Li1 S2 Sb1 (#15) by r²SCAN → V_zz at the Li nucleus 0.018 ×10²¹ V/m², EFG asymmetry parameter η at the Li site 0.39, absolute value of the nuclear quadrupole coupling constant of lithium 0.017 MHz, highest zero-field quadrupole resonance frequency of the Li nuclei 0.009 MHz, V_zz at the Sb nucleus -21.6 ×10²¹ V/m², EFG asymmetry parameter η at the Sb site 0.87
C1 Fe2 Si2 Tm2 (#12) by r²SCAN (remark: 4f moments left out) → d ln M/d ln V 5.22, inverse volume compressibility 110 GPa